{"compound": "CdPbF6", "space_group": "No. 148", "method": "AFQMC on cohesion (against r2SCAN)", "change in cohesive energy on going from DFT to auxiliary-field QMC [eV atom⁻¹]": 0.03}
{"compound": "GaCaO2Cl", "space_group": "No. 12", "method": "AFQMC on cohesion (against r2SCAN)", "change in cohesive energy on going from DFT to auxiliary-field QMC [eV atom⁻¹]": -0.05}
{"compound": "AgKSe", "space_group": "No. 129", "method": "AFQMC on cohesion (against r2SCAN+rVV10)", "change in cohesive energy on going from DFT to auxiliary-field QMC [eV atom⁻¹]": -0.19}
{"compound": "3C-SiC", "method": "AFQMC on cohesion (against r2SCAN)", "change in cohesive energy on going from DFT to auxiliary-field QMC [eV atom⁻¹]": 0.03}
{"compound": "RbCsO", "space_group": "No. 11", "method": "AFQMC on cohesion (against r2SCAN)", "change in cohesive energy on going from DFT to auxiliary-field QMC [eV atom⁻¹]": 0.02}
{"compound": "PN2H", "space_group": "No. 19", "method": "AFQMC on cohesion (against r2SCAN)", "change in cohesive energy on going from DFT to auxiliary-field QMC [eV atom⁻¹]": 0.02}
{"compound": "delafossite CuGaO2", "space_group": "R-3m", "method": "AFQMC on cohesion (against r2SCAN)", "change in cohesive energy on going from DFT to auxiliary-field QMC [eV atom⁻¹]": 0.00}
{"compound": "BaNaAs", "space_group": "No. 189", "method": "AFQMC on cohesion (against r2SCAN+rVV10)", "change in cohesive energy on going from DFT to auxiliary-field QMC [eV atom⁻¹]": -0.23}
{"compound": "ordered PbMg0.5Cd0.5O3", "space_group": "No. 146", "method": "AFQMC on cohesion (against r2SCAN)", "change in cohesive energy on going from DFT to auxiliary-field QMC [eV atom⁻¹]": 0.12}
{"compound": "K3P", "space_group": "No. 225", "method": "AFQMC on cohesion (against r2SCAN+rVV10)", "change in cohesive energy on going from DFT to auxiliary-field QMC [eV atom⁻¹]": -0.12}
{"compound": "LiSrN", "space_group": "P42/mmc", "method": "AFQMC on cohesion (against r2SCAN)", "change in cohesive energy on going from DFT to auxiliary-field QMC [eV atom⁻¹]": -0.03}
{"compound": "Be2CaAs2", "space_group": "No. 164", "method": "AFQMC on cohesion (against r2SCAN+rVV10)", "change in cohesive energy on going from DFT to auxiliary-field QMC [eV atom⁻¹]": -0.29}